First-principles data

* GaAl₅P₆ (No. 157), point defect V_P⁰ (site 1 of 3), supercell size: 36 atoms, reference: pure elements: DFT-LDA (remark: doubtful: it includes the strain energy of another functional's geometry) ΔEf 3.9 eV
* TiTa₅W₆ (No. 71): vdW-DF3-opt2 (remark: doubtful: it includes the strain energy of another functional's geometry) ΔHf -0.1 eV/atom
* Ti₂Ru₅Al₃ (110) surface (No. 10), film thickness 11.1 Å: PET-OMat-S (machine-learned potential) surface energy 2.5 J m⁻²
* IrCo₂Ni (112̄0) surface (No. 187), film thickness 5.2 Å: r²SCAN E_vac − EF 4.7 eV
* SrScAs (100) surface (No. 129), film thickness 10.6 Å: HSE computed energy gap 0.0 eV
* Sr₃Al₂MoO₉ (No. 164), point defect N_O (next to 1 Al and 1 Mo), x_N = 11.1%: GGA-PBEsol (remark: doubtful: the moment doesn't fit the electron count, so bands are partly filled on this k-mesh) net spin magnetisation per cell 0.545 Bohr magnetons, maximum site-projected spin moment 0.094 Bohr magnetons
* K2LiGaF6 (Fm-3m), Sr substituting for K, 1 in 6: r2SCAN+D3(BJ)-ATM net spin magnetisation per cell 1 Bohr magnetons, maximum site-projected spin moment 0.321 Bohr magnetons
* Pt₃TeS₂Se₃ (No. 8): BEEF-vdW (remark: doubtful: it includes the strain energy of another functional's geometry) ΔHf -0.3 eV/atom
* Sn₂Si₃ (No. 8): HSE (remark: doubtful: the average over energy may be far from the value at the Fermi level itself, and can even change the other way) N(E) within ~0.4 eV of EF 0.028 states/eV per atom
* NiCu₂AgAl (No. 6): GGA-PBEsol net spin moment 0.0 μB per atom
* In₃Ga₂Al₂Sb₇ (No. 8), point defect V_Sb⁰ (site 5 of 7), supercell size: 42 atoms, reference: pure elements: r2SCAN+rVV10 (remark: doubtful: it includes the strain energy of another functional's geometry) ΔEf 2.5 eV
* YPt2Al (P63/mmc), (10-10) surface, 11.2 Å film: MVS (remark: doubtful) N(E) within ~0.2 eV of EF 0.538 states/eV per atom